{"compound": "MnSbO4", "space_group": "Cm, no. 8", "method": "r²SCAN+U", "net spin moment (with spin-orbit coupling) [μB per formula unit]": 4.00}
{"compound": "RuFe2Hf3", "space_group": "P4/mmm, no. 123", "method": "r²SCAN", "volume [Å³ per atom]": 15.9}
{"compound": "half-Heusler NiMgSb", "method": "r²SCAN", "mean Bader charge (Mg) [e]": 1.60, "mean Bader charge (Ni) [e]": -0.90, "mean Bader charge (Sb) [e]": -0.69}
{"compound": "NiZnCaF6", "space_group": "P42nm, no. 102", "method": "r²SCAN+U shifted to the HSE06 gap", "refractive index at long wavelengths": 1.49, "electronic permittivity": 2.23, "refractive index at 589 nm": 1.50, "birefringence at long wavelengths": 0.025, "birefringence at 589 nm": 0.025, "Abbe number": 78}
{"compound": "Pt3CrY2Si4", "space_group": "P-4m2, no. 115", "method": "r²SCAN", "electrons per atom (filled shells, Y 4d)": 2.1, "band centre from the Fermi level (filled shells, Y 4d) [eV]": -2.89, "electrons per atom (filled shells, Cr 3d)": 5.1, "band centre from the Fermi level (filled shells, Cr 3d) [eV]": -2.17, "electrons per atom (filled shells, Pt 5d)": 8.9, "band centre from the Fermi level (filled shells, Pt 5d) [eV]": -4.71}
{"compound": "Ca5Cu2Zn", "space_group": "I4/mcm", "method": "r²SCAN", "elastic constant (C11) [GPa]": 49.9, "elastic constant (C12) [GPa]": 23.2, "elastic constant (C13) [GPa]": 23.1, "elastic constant (C33) [GPa]": 43.7, "elastic constant (C44) [GPa]": 16.8, "elastic constant (C66) [GPa]": 17.9}
{"compound": "YScZn4", "space_group": "F-43m", "method": "r²SCAN", "reflectance (450 nm) [%]": 35, "reflectance (550 nm) [%]": 58, "reflectance (633 nm) [%]": 64, "reflectance (650 nm) [%]": 65}
{"compound": "Rh2Zn6Ga", "space_group": "C2/m", "method": "r²SCAN", "mean Bader basin volume (Rh) [Å³]": 17.5, "mean Bader basin volume (Zn) [Å³]": 12.8, "mean Bader basin volume (Ga) [Å³]": 12.2}
{"compound": "Cs2AuCl5", "space_group": "I4mm", "method": "r²SCAN+rVV10", "mean Bader charge (Cs) [e]": 0.88, "mean Bader charge (Au) [e]": 0.79, "mean Bader charge (Cl) [e]": -0.51}
{"compound": "Ta4Co4Ir5", "space_group": "I4/m", "method": "r²SCAN", "volume [Å³ per atom]": 14.4}
{"compound": "Zn9Co2La3", "space_group": "Immm, no. 71", "method": "r²SCAN", "mean Bader charge (La) [e]": 1.36, "mean Bader charge (Co) [e]": -0.27, "mean Bader charge (Zn) [e]": -0.39}
{"compound": "GaAu3Cu12", "space_group": "P4/mmm, no. 123", "method": "r²SCAN", "volume [Å³ per atom]": 12.8}